Computed values

Crystal; Symmetry; System; Theory; Remark; Result
amorphous Si3N4 with 4.3 NH2 and 4.3 NH per nm²; -; reaction N-H* + SiMe3(NHSiMe3) → N-SiMe3* + SiMe3(NH2) (SiMe3(NHSiMe3) = hexamethyldisilazane), 1.16 nm² cell; r2SCAN+rVV10; "this method missed its lab check on barriers; its edge-sharing tetrahedra may be unusually reactive; one patch of a glass that a learned potential made; the slab has a lower form"; "activation energy from the adsorbed state 1.75 eV; TS energy relative to separated reactants 0.94 eV"
amorphous HfO2 between TaN(001) electrodes; -; "O atom (bonded to 1 Ta at 2.03 Å and 2 Hf at 2.07 to 2.11 Å; 1.9 Å into the amorphous HfO2 from the electrode's outer plane) in a stack"; LAK ΔSCF on r2SCAN geometries; "atoms' shifts narrowly missed their lab check; one small model of the interface; the shift's zero is unsure by a few tenths of an eV"; ΔE_B(O 1s) relative to the a-HfO2 average taken 3–5.5 Å from the metal electrode -0.37 eV
silicon (100) surface, 2×1 dimer reconstruction, with one hydrogen atom on each dimer atom; -; reaction Si-H* + B2H6 → Si-B2H5* + H2, surface cell area 1.18 nm², p = 10 Pa; transition-state theory on optB88-vdW//r2SCAN+rVV10; "r2SCAN+rVV10 missed its lab check on sticking probabilities; a lower path may exist; other bonds change too"; "log10 of net reaction events per site per second at 150 °C, disregarding competing reactions -12.3; log10 of net reaction events per site per second at 250 °C, disregarding competing reactions -9.5; log10 of net reaction events per site per second at 350 °C, disregarding competing reactions -7.6; log10 of net reaction events per site per second at 450 °C, disregarding competing reactions -6.1"
2H-tungsten diselenide; No. 194; Ni_i center; r2SCAN+rVV10; a lower state may be missing; "number of unpaired electrons per defect of charge +1 1; number of unpaired electrons per defect of charge 0 0.0; Ni local moment for q = +1 (PAW sphere) 0.43 μ_B"
niobium arsenide (NbAs); No. 109; unsupported Ø 0.62 nm nanowire with [100] axial orientation, made, periodic Nb3As3 cell of 6 atoms, current parallel to the wire, at 300 K; RPBE on rescaled r2SCAN geometries; not checked against measurements; "conductance in the ballistic limit 4.99 G₀; ballistic conductance normalised to cross-sectional area 1.24 ×10¹⁵ S/m²; ballistic conductance per unit area normalised by its bulk value 23.2; bulk-normalized conductivity (CRTA, same τ as bulk) 25.6"
uncovered W(110) vs. NH2/NH-terminated amorphous Si3N4 (4.3 and 4.3 per nm² respectively); -; "initial uptake of MoF6 after the inhibitor acetic acid (100 Pa; a full layer wherever it stays), partial pressure of the precursor: 10 Pa"; transition-state theory on rev-vdW-DF2//r2SCAN+rVV10 (no better than guessing on published processes); "this method missed its lab check on sticking probabilities; first steps on ideal surfaces, not a film's selectivity; one patch of a glass that a learned potential made; the limits are for a further step that takes 1 s or no time; the slab has a lower form; this approach missed its lab check on selectivity; uptake on W(110) may be too low"; "lower bound on the orders of magnitude by which uptake is faster on W(110) than on Si3N4 at 250 °C -18.5; lower bound on the orders of magnitude by which uptake is faster on W(110) than on Si3N4 at 400 °C -14.2; upper bound for the uptake rate on W(110) relative to that on Si3N4, as log10, at 250 °C 11.1; upper bound for the uptake rate on W(110) relative to that on Si3N4, as log10, at 400 °C -10.2"
AlN(0001) with 3/4 ML NH2 and 1/4 ML NH3 on the top-layer Al atoms; -; reaction N-H* + MoO2(acac)2 → N-MoO(OH)(acac)2* (MoO2(acac)2 = bis(acetylacetonato)dioxomolybdenum), surface cell area 1.00 nm², p = 10 Pa; transition-state theory on HSE06-D3(BJ)//r2SCAN+rVV10; "r2SCAN+rVV10 missed its lab check on sticking probabilities; a higher saddle may lie on the way; crowded by its periodic images; other bonds change too; the polar slab has an unscreened field; with estimated vibrations"; "Arrhenius E_a of the reaction from the adsorbed state at 250 °C 1.23 eV; log10 of the first-order rate constant for reaction of the adsorbed species, in s⁻¹, at 250 °C -0.8; log10(k_rev/s⁻¹) at 250 °C 3.5; log10 of the forward rate per site in s⁻¹ at 250 °C, ignoring the reverse reaction -6.3"
fcc Ir(111) with a C coverage of 7.8 atoms/nm², randomly deposited and annealed; -; averaged over 2 configurations, surface cell area 102 Å²; r²SCAN; -; d_Ir-C (mean, added atom–substrate bonds) 1.93 angstrom
GaN (P63mc) at a doping level of 1.2×10²¹ cm⁻³ (2.78% substitution of Ga by Zn); -; periodic dopants in the neutral charge state, lattice vectors of the r2SCAN-relaxed undoped host, spin-orbit effects omitted; r²SCAN; not checked against measurements; "spectral weight of the unfolded band at the Fermi surface 64 %; projection of the band onto Zn atoms at the Fermi surface 7.8 %; host band weight on the substitution site before doping (at the Fermi surface) 0.6 %"
HZO (HfZrO4); No. 7; Mg_Hf center, net magnetization 1 μB (q = -1), 0 μB (q = -2); HSE; "one charge is never the lowest (negative U); from an extrapolated curve; such values missed their lab check"; "Franck–Condon relaxation energy in charge state -1 after a vertical transition from charge state -2 1.21 eV; electron–phonon coupling strength (Huang–Rhys factor) in charge state -1, from the geometry of charge state -2 32"
amorphous In-Ga-O with In:Ga = 3:1; -; "O atom (bonded to 2 In and 1 Ga; 2.93 Å from the defect) at an O vacancy holding one H (charge -1; as H on metal; the missing O was bonded to 2 In and 2 Ga; nearest metals Ga at 2.0 Å, In at 2.2 Å, In at 2.4 Å, Ga at 2.5 Å and Ga at 3.3 Å)"; LAK on r2SCAN geometries; "such values missed their lab check; a learned potential made the glass; it may ionize in a larger cell; metals trap two of the electrons, and in HSE06 such forms are almost never as stable as charge +1; includes a lasting rearrangement of the glass"; ¹⁷O C_Q 5.48 MHz
cubic BAs; F-43m; Cl on As's site; DD-RSH-CAM; -; "double donor level (+1/+2) above E_v 0.41 eV; double donor level (+1/+2) below E_c 1.38 eV; donor level (0/+1) above E_v 0.80 eV; donor level (0/+1) below E_c 0.99 eV"
vapor-phase conversion of TiF4 to Ti(CH3CH(CH3)O)F3 by protonolysis with CH3CH(CH3)OH (byproduct HF); -; -; ωB97M-V//ωB97X-D3(BJ); this method missed its lab check on transition metals' reaction enthalpies; "enthalpy of reaction at 298 K 17.1 kJ/mol; reaction free energy ΔG at 100 °C and 1 bar 22.5 kJ/mol; reaction free energy ΔG at 200 °C and 1 bar 24.9 kJ/mol; reaction free energy ΔG at 300 °C and 1 bar 27.3 kJ/mol; reaction free energy ΔG at 400 °C and 1 bar 29.8 kJ/mol"
Σ39 (752)[-111] symmetric tilt grain boundary in CsCl-type RhAl; -; -; r²SCAN; not checked against measurements; "grain boundary energy per unit area 1.576 J/m²; V_xs/A 0.37 angstrom"
CH3N* ⟶ CH2N* + H* at the Si-terminated (011) facet of RhSi (MnP structure type, lattice constants b < a < c); -; -; harmonic transition-state theory on rev-vdW-DF2; this method missed its lab check on barriers; "log10 k_f(200 °C) in s⁻¹ 9.4; log10 k_f(300 °C) in s⁻¹ 9.9; log10 k_f(400 °C) in s⁻¹ 10.3; log10 of the reverse rate constant in s⁻¹ at 300 °C, per site at unit coverages 7.3"
loss of one H atom from adsorbed CHCHCCHO to the Ru(10-15) surface, leaving CHCHCCO* and H*; -; -; rev-vdW-DF2; -; "C-H separation at the saddle point for the dissociating bond 1.60 angstrom; abs(ν_imag) at the TS, rigid slab 821 cm^-1; net adsorbate charge at the transition state from Bader analysis -1.31 e; ΔZPE‡ (forward) -0.20 eV"
interfacial O in the Rh(111)/Ti-TiN(111) coincidence interface (Ti-terminated TiN); -; 1.00 nm² of interface per solute atom, surface cell ratio 16:13, relative rotation 13.9°, residual TiN strain -0.4% / -0.4%; RPBE; "the same calculation in r2SCAN missed its lab check; an idealized interface, with no sites tried inside the TiN; the conductor would break within itself first"; Δ(2γ_int) per solute atom in the Rice-Wang model, solute on the TiN fracture surface (negative = embrittling) -3.86 eV
polar orthorhombic (Pca21) ZrO2 with Sc on 6.25% of the cation sites and compensating vacancies on 1.56% of the O sites; -; biaxially strained (-2%) (001) film, single Zr30Sc2O63 SQS, coherent polarization reversal, O-crossing path through Pbcm (cation planes traversed); GGA-PBEsol; "the same calculation in r2SCAN+rVV10 missed its lab check; real films switch at far lower fields"; "E_c (intrinsic, max. path slope, forward) 16.8 MV/cm; theoretical intrinsic coercivity from the steepest slope of the polarization-reversal path, backward 18.1 MV/cm"
α-quartz silicon dioxide; No. 154; V_O-Zr_Si associate, charge -1, spin 1/2, about C1 symmetry, nucleus: Si with 4 O at 1.58 to 1.63 Å, 3.27 Å from the atom with the most spin; DD-PBE0 on HSE06 geometries; the isotropic part lacks core polarization; "Si-29 contact hyperfine constant -19.8 MHz; anisotropic ²⁹Si hyperfine constant b (A∥ = a + 2b) -1.09 MHz"
wurtzite zinc(II) oxide; -; Fe_Zn center, charge +1, spin 5/2, about C3v symmetry, nucleus: O with 4 Zn at 1.96 to 2.00 Å, 3.21 Å from the atom with the most spin; r2SCAN on HSE06 geometries; in a test radical the isotropic part was over 25% off the all-electron value; "¹⁷O isotropic hyperfine coupling constant 0.46 MHz; ¹⁷O dipolar hyperfine coupling T (A∥ = a_iso + 2T) -0.24 MHz"
Lu3Ir; No. 62; structure optimized with r2SCAN, axes chosen so that b > a > c; HSE; -; areal ballistic conductance for transport normal to the (111) plane 0.263 ×10¹⁵ S/m²
Si36N22C28H54 model of a-SiCN:H at 39 at% H; -; one CH4 molecule, at the transition state in the bottleneck of one cell, centered 1.97 Å from the nearest atom of the unperturbed glass, shortest contact H···H 1.70 Å; r2SCAN+rVV10; the glass is a bond-switching model; "molecular Bader charge 0.00 e; maximum intramolecular bond length d_max 1.091 angstrom; largest atomic displacement u_max (glass atoms only) 0.46 angstrom; glass strain energy 0.21 eV"
isolated Ti⁰–Mn⁰ atom pair; -; putative electronic ground state; scalar-relativistic r2SCAN; -; "HOMO eigenvalue at an interatomic distance of 0.2 Å -4.24 eV; HOMO eigenvalue at an interatomic distance of 0.25 Å -3.35 eV; HOMO eigenvalue at an interatomic distance of 0.3 Å -4.46 eV; HOMO eigenvalue at an interatomic distance of 0.35 Å -4.14 eV; HOMO eigenvalue at an interatomic distance of 0.4 Å -4.49 eV; HOMO eigenvalue at an interatomic distance of 0.45 Å -4.77 eV"
amorphous InGaZnO4 of low density (4.75 g/cm³); -; "In atom (bonded to 5 O; 3.52 Å from the defect) at an O vacancy (charge 0; the missing O was bonded to 2 In and 1 Ga; nearest metals In at 1.5 Å, Ga at 1.9 Å, Zn at 3.0 Å, In at 3.1 Å and Ga at 3.4 Å)"; r²SCAN; "not checked against measurements; a learned potential made the glass; includes a lasting rearrangement of the glass; with the core hole its sign may differ"; "initial-state contribution to the In 1s binding energy shift from the average over In atoms in the defect-free film 0.15 eV; In 1s binding energy shift without final-state effects, relative to the same atom in the absence of the defect 0.30 eV"
amorphous In-Zn-O with In:Zn = 1:3; -; "Zn atom (bonded to 3 O; to 4 O without the defect; 1.50 Å from the defect) at an O vacancy (charge 0; the missing O was bonded to 2 In and 2 Zn; nearest metals Zn at 1.5 Å, In at 1.9 Å, In at 2.4 Å, Zn at 2.6 Å and Zn at 3.0 Å)"; LAK on r2SCAN geometries; "such values missed their lab check; a learned potential made the glass; it may ionize in a larger cell; includes a lasting rearrangement of the glass"; ⁶⁷Zn quadrupole coupling C_Q (eQV_zz/h) -11.0 MHz
gas-phase dissociation SiMe(OEt) → Si(OEt) + CH3; -; -; r2SCAN-D4//ωB97X-D3(BJ); not checked against measurements; bond strength (BDE, 0 K) 2.91 eV
the aqueous cleavage of the Si-C bond of SiF3-CH3 (a cluster model of a low-k organosilicate) by water; -; no further explicit waters, etchant at 1 mol/L, direct path with no adduct; ωB97M-V/SMD//B3LYP-D4; this method missed its lab check; "ΔE_elec of the reactant complex vs. separated reactants -6.1 kJ/mol; electronic energy of the transition state relative to the separated reactants (Si-O forms, Si-C breaks and H transfer) 172.3 kJ/mol; electronic energy of the post-reaction complex with respect to the separated reactants -80.9 kJ/mol"
an isolated pair of neutral B and Pt atoms; -; lowest electronic state found, classical scattering by the repulsive part of the potential, by centre-of-mass energy; scalar-relativistic PBE0; not checked against measurements; "σ_MT(E = 100 eV) 2.52 Å²; σ_MT(E = 300 eV) 1.53 Å²; σ_MT(E = 1000 eV) 0.742 Å²; σ_MT(E = 3000 eV) 0.339 Å²"
gaseous SbHBr2⁺; -; doublet, rearranged, cation of: dibromohydridoantimony; ωB97X-D3(BJ); -; "min. Hirshfeld spin on one Br atom 0.03; max. Hirshfeld spin on any one Br atom 0.12"
Zn dissolved interstitially in a-SiCN:H with 21% H; -; charge state +1, E_F at midgap, averaged over the lowest-energy site of each cell; PBEsol on r2SCAN geometries; "not checked against measurements; the glass is a bond-switching model; the guest binds to a flaw of the glass in some cells; charge or spin leaves the guest in some cells"; "solution energy relative to bulk Zn 0.97 eV; solution energy relative to a free zinc atom -0.61 eV"
aqueous [Co(C6H5O7)(OH)(H2O)2]²⁻; -; "distorted octahedral, quartet, ligand bound by 1 alcohol OH and 2 carboxyl O, protonated at coordinated alcohol O; ligand, in any protonation state: citrate"; ωB97M-V/SMD//B3LYP-D4 with no outer waters; -; "HOMO energy level (E_HOMO) -8.978 eV; energy of the lowest unoccupied molecular orbital (which may be diffuse) 0.766 eV; ΔE_solv (continuum model) -833.9 kJ/mol; μ (center-of-mass origin) 16.84 D"
the gas-phase reaction Hf(OiPr)4 + NH3 → Hf(NH2)(OiPr)3 + iPrOH; -; -; transition-state theory on r2SCAN-D4//PBE0-D3(BJ); "not checked against measurements; the saddle lies below the separated products; the barrier from the reactants' complex may be much higher"; "log10 of the effective first-order rate constant in s⁻¹ for 100 Pa of coreactant at 200 °C -3.1; log10 of the effective first-order rate constant in s⁻¹ for 100 Pa of coreactant at 300 °C -2.4; log10 of the effective first-order rate constant in s⁻¹ for 100 Pa of coreactant at 400 °C -1.9"